Computed values

gas-phase protolysis Ti(CH3)2Cp2 + HCl → Ti(CH3)2CpCl + CpH
functional: ωB97X-D3(BJ)
reaction entropy at 298 K and 1 bar: 62.5 J/(mol K)
zero-point contribution to the reaction enthalpy: -0.6 kJ/mol

O interstitial near the amorphous La2O3/amorphous SiO2 interface, 4.8 Å into the amorphous SiO2 from interface 2, bonded to 1 O + 1 Si at charge 0, bonded to 2 Si at charge -2
functional: HISS
remark: one site in one model; one charge is only metastable; includes a wider rearrangement of the stack; the defect moves or rebonds away from this site; not converged with the cell's size; its depth differs with its charge; the same calculation in HSE06 missed its lab check
transition level above valence band of amorphous La2O3 (-1/-2): -0.02 eV

zincblende cadmium telluride, Pd replacing Cd (Pd_Cd), net spin 2 μB at charge 0 and 1 μB at charge -1
functional: DD-r2SCAN
remark: the carrier changes its orbital on the way; from an extrapolated curve; such barriers missed their lab check, and real ones can be far lower
classical capture barrier from the configuration-coordinate curves (electron capture at charge 0): 0.56 eV
classical capture barrier from the configuration-coordinate curves (hole capture at charge -1): 0.92 eV

fluorinated α-Al2O3(0001), with 15.3 bridging F per nm², then modified (O replaced by 2 F: 1.5 per nm²), recoil ejection of AlF2 from the surface, kick along the outward normal to the group AlF2 as a whole, which has 3 Al-F bonds to the surface and whose Al lies 1.10 Å below the highest atom, 1.37 nm² cell at 0 K, one trajectory after a recoil of 11.42 eV
functional: r2SCAN molecular dynamics
force pulling the AlF2 back (at 94.11 fs): 0.53 eV/Å

wurtzite zinc oxide, Pt replacing Zn (Pt_Zn), neutral, 2 unpaired electrons, Pt relaxed off the site
functional: r2SCAN + T-matrix
remark: not checked against measurements; leaves out scattering by the defect's spin or reorientation; rough, as an atom is too loosely held to be harmonic
lowest resonant phonon-scattering frequency (sharp or broad, from the scattering phase shifts): 0.68 THz

fluorinated Y2O3(111) surface of the bixbyite phase at a F coverage of 3.1 nm⁻², ligand transfer F* + SiCl2(CH3)2 → Cl* + SiFCl(CH3)2, which hands Cl to a top Y atom (originally bonded to 3 O and 3 F), 1.94 nm² cell
functional: ωB97M-V//r2SCAN+rVV10
remark: not checked against measurements; the reagent may bind far more strongly at the surface's O
adsorption energy before reaction (negative if bound): -0.81 eV

reaction 5 Ni(CH2CHCH2)Cp(g) + 8 AlCl3(g) + 29/2 H2(g) → Ni5Al3(s) + 5 AlCp(g) + 5 C2H2(g) + 5 CH4(g) + 24 HCl(g)
functional: rev-vdW-DF2
remark: this method missed its lab check, putting depositions too far uphill
electronic reaction energy: 26.56 eV
reaction free energy with each gas at 1 bar (200 °C): 18.20 eV
reaction free energy with each gas at 1 bar (300 °C): 16.46 eV
reaction free energy with each gas at 1 bar (400 °C): 14.76 eV

gaseous IrO4, name: iridium tetroxide
functional: binary-encounter-Bethe (BEB) theory on G0W0 levels//ωB97X-D3(BJ)
remark: not checked against measurements
electron-impact ionization rate coefficient (Maxwellian electrons, kT = 2 eV): 9.7e-17 m³/s
electron-impact ionization rate coefficient (Maxwellian electrons, kT = 3 eV): 1.1e-15 m³/s
electron-impact ionization rate coefficient (Maxwellian electrons, kT = 5 eV): 8.8e-15 m³/s
electron-impact ionization rate coefficient (Maxwellian electrons, kT = 10 eV): 5.6e-14 m³/s

wurtzite gallium nitride, Mg–vacancy complex (Mg_Ga–V_N), net spin 0 μB at charge +2 and 1 μB at charge +1
functional: DD-r2SCAN
remark: one charge is never the lowest (negative U); such values missed their lab check
vertical emission energy if radiative (electron capture at charge +2): 1.67 eV
vertical photoionization energy (electron release from charge +1): 3.55 eV
vertical emission energy if radiative (hole capture at charge +1): 0.14 eV
vertical photoionization energy (hole release from charge +2): 2.02 eV

O3 adsorbed on Ru(0001) precovered with 4.9 C2H5 per nm², 1.02 nm² cell
functional: optB88-vdW//rev-vdW-DF2
remark: the same calculation in rev-vdW-DF2 missed its lab check on clean surfaces; includes a transfer of charge that depends on the cell, and is probably overstated; an adsorbed state may be short-lived; only a state on top of the layer, and a chemisorbed one may have been missed; it may split as it lands; the layer has a lower arrangement that the search missed; the search may have missed a lower arrangement of the layer
adsorption energy (negative if bound): -1.14 eV

HCO* → CO* + H*, Al/Cu-terminated θ-CuAl2(101)
functional: optB88-vdW//rev-vdW-DF2
remark: not checked against measurements; the surface itself rearranges
reaction energy (each species adsorbed separately): 0.37 eV

isolated slab of 6 cation layers cleaved from bulk brookite TiO2 parallel to (001), indexed on a 9.2 × 5.4 × 5.1 Å cell, with 1 × (O replaced by 2 Cl) on each face per 50 Å² cell
functional: LDA on r2SCAN+rVV10 geometries
remark: not checked against measurements; these methods wrongly put other TiO2 phases below rutile
energy relative to the bulk rutile (P42/mnm) phase and free HCl and H2O at 0 K: 161.0 meV per cation
energy of the crystal that it was cut from relative to the bulk rutile (P42/mnm) phase: -31.7 meV per cation

gas-phase dissociative ionization e⁻ + Ti(OMe)4(OMe2) → Ti(OMe)3(OMe2)⁺ + OCH3 + 2 e⁻
functional: PBE0-D3(BJ)//ωB97X-D3(BJ)
remark: not checked against measurements
thermochemical threshold energy at 0 K: 8.64 eV

undercoordinated Ge atom (three bonds to Si, one dangling bond) near the boundary between SiO2 and the (001) surface of relaxed Si0.75Ge0.25, 0.5 Å into the Si0.75Ge0.25 from interface 2, total charge 0, reaction: Ge• + H2O → Ge-OH + H
functional: LC-ωPBE
remark: one path at one site in one model; the released atom ends up bonded, not free; an end point may not be fully relaxed; not checked against measurements
energy of the transition state relative to the neutral dangling bond alone and H2O in the gas: 1.24 eV
energy of the final state relative to the neutral dangling bond alone and H2O in the gas: 0.33 eV

coherent, periodic (001) multilayer of perovskite-phase SrTiO3 and SrHfO3, 3 and 1 cation planes in turn, stress-free, space group Pc, pseudocubic axes a ≤ b
functional: DFT (LDA)
remark: not checked against measurements; functionals disagree on how polar it is; the cell is polar, so this may be a frozen ferroelectric's response; omits the quantum motion that keeps real SrTiO3 non-polar
ionic polarization from formal charges: 3.4 μC/cm²

wurtzite AlN (space group P63mc), interstitial Al, net spin 1 μB at charge +2 and 0 μB at charge +1
functional: hybrid DFT (HSE06)
remark: one charge is never the lowest (negative U)
transition level above valence band (+2/+1): 3.48 eV
transition level below conduction band (+2/+1): 2.11 eV

bare molybdenum (110) substrate, band of the symmetric Mo-Si stretch of SiH bonded to three Mo (2 modes per cell) at the reacting site after the step Si2H6 → SiH3* + SiH3*, 1.1 nm² cell
functional: rev-vdW-DF2
remark: such values missed their lab check in r2SCAN+rVV10; the product may have lower forms
harmonic wavenumber (intensity-weighted mean): 368 cm-1

gaseous SrI, name: strontium monoiodide
functional: binary-encounter-Bethe (BEB) theory on G0W0 levels//ωB97X-D3(BJ)
remark: this method missed its lab check
peak total electron-impact ionization cross section: 12.3 Å²

inverse spinel zinc orthostannate (space group P4_122), Ni replacing Sn (Ni_Sn)
functional: DD-RSH-CAM
remark: this method missed its lab check on levels
zero phonon line (hole capture at charge -2): 3.04 eV
relaxation energy (hole capture at charge -2): 0.99 eV
mean phonon energy (hole capture at charge -2): 65 meV
lower bound on the Huang Rhys factor (hole capture at charge -2): 15.2
classical barrier to nonradiative capture (hole capture at charge -2): 1.06 eV
emission peak if radiative (hole capture at charge -2): 2.05 eV

hydrolytic scission of the Si–N linkage of Si(OSiH3)(NH2)2-NHSiH3, a molecular model of silicon oxynitride, facilitated by H3PO4 in aqueous medium, 3 further explicit waters, etchant at 1 mol/L, associative path
functional: ωB97M-V/C-PCM//B3LYP-D4
remark: this method missed its lab check; the change with temperature is unreliable; probably overstates the barrier, as another protonated group would leave first; another of the molecules may react from a side branch more easily; ωB97M-V's Si-N barriers are far below those from measured etch rates
log10 of the Eyring rate per bond in s⁻¹ (80 °C, 1 mol/L of etchant): 2.7
log10 of the Eyring rate per bond in s⁻¹ (160 °C, 1 mol/L of etchant): 4.4

hydrogenated amorphous silicon carbide (SiC:H) with 42% H (modelled as Si40C44H60), reaction Si-H + CH3OH → Si-OCH3 + H2 of one molecule with one Si-H bond, at one 1.49 Å bond picked for a low transition state, with the attacked Si bonded to 1 H and 3 C, and the leaving H to 1 Si
functional: r2SCAN+rVV10
remark: this method missed its lab check on reaction energies; the glass is a bond-switching model
reaction energy (from the free gas and the empty glass, with the by-product removed to the gas, negative if favourable): -0.96 eV

NF3 on the fully Si–CH3 terminated Si(111) surface, coverage 0.87 per nm², intact
functional: rev-vdW-DF2//r2SCAN+rVV10
remark: not checked against measurements
adsorption energy (negative if bound): -0.11 eV

a shorted capacitor of tetragonal (P4mm) BaTiO3 (001) between Ru(0001) electrodes, 11 cation planes thick, ending in TiO2, hcp Ru strained to fit the film, abrupt single-domain model, at the interface that the polarization points toward
functional: r2SCAN+rVV10
remark: not checked against measurements
distance from the film's outermost cations to the electrode's first plane: 2.21 Å
buckling of the electrode's first plane: 0.25 Å
Bader charge of the nearer half of the electrode: 1.42 e/nm²
mean Bader charge of the film's outermost O: -1.21 e
greatest height of the film's O beyond its outermost cations: 0.15 Å

amorphous In-Ga-Zn-O (In:Ga:Zn = 1:3:2), Ga atom (with a share of the trapped electrons; neighbours O at 1.82, 1.86 and 2.05 Å; nearest metal In at 2.57 Å; 2.34 Å from the defect) at interstitial H (charge -1; as a hydroxyl; nearest metals Ga at 2.3 Å, Zn at 2.4 Å, Zn at 2.7 Å, In at 2.8 Å and Ga at 2.8 Å)
functional: HSE06 on r2SCAN geometries
remark: such values missed their lab check; a learned potential made the glass; metals trap two of the electrons, and in HSE06 such forms are almost never as stable as charge +1; includes a lasting rearrangement of the glass
quadrupole coupling C_Q of ⁷¹Ga: 34.5 MHz
field-gradient asymmetry η: 0.47